Simulation summary

Crystal	Space group	Case	Theory	Remark	Result
AlNbSc2C	#123	cell parameters taken from Sc2ZrAlC	r2SCAN+SOC	-	density of states within about 0.2 eV of the Fermi level 0.539 states/eV per atom
GeTa3C3Sn	#38	-	DFT (r2SCAN)	-	density of states within about 0.2 eV of the Fermi level 0.357 states/eV per atom
Pd3Cu2Ge	Cmmm	-3% uniaxial strain along [010], other dimensions held	DFT (r2SCAN)	-	density of states within about 0.2 eV of the Fermi level 0.239 states/eV per atom; energy relative to the unstrained cell 9.499 meV/atom; uniaxial stress, positive in tension -7.724 GPa
Zn3Au2	#164	-	DFT (PBEsol)	-	density of states within about 0.2 eV of the Fermi level 0.305 states/eV per atom
Hg3La2Sr	#123	under +1.5% shear between [100] and [001]	r2SCAN+SOC	-	density of states within about 0.2 eV of the Fermi level 0.914 states/eV per atom; energy relative to the unstrained cell 0.479 meV/atom; shear stress 0.345 GPa
Mo3W	Pm-3n	on the lattice of Ta3W	WC	doubtful	density of states within about 0.2 eV of the Fermi level 0.554 states/eV per atom
ZnPt2Mg	#123	-	MS2	-	density of states within about 0.2 eV of the Fermi level 0.239 states/eV per atom
BaCuGaSn2	I4mm	on the lattice of BaPtGaSn2	r2SCAN+SOC	-	density of states within about 0.2 eV of the Fermi level 0.329 states/eV per atom
AlRh2Ta	#225	-	BEEF-vdW	-	density of states within about 0.2 eV of the Fermi level 1.089 states/eV per atom; mean Fermi velocity 2.436 10⁵ m/s
TiLaSi	#129	-	optB86b-vdW	-	density of states within about 0.2 eV of the Fermi level 1.262 states/eV per atom
MoW2C2Si	#8	-	rev-vdW-DF2	-	density of states within about 0.2 eV of the Fermi level 0.253 states/eV per atom
ZnIr2V	#123	+1% equibiaxial strain in (001)	AM05	-	density of states within about 0.2 eV of the Fermi level 0.753 states/eV per atom; mean Fermi velocity 4.971 10⁵ m/s; energy relative to the unstrained cell 2.062 meV/atom; mean in-plane stress, positive in tension 2.578 GPa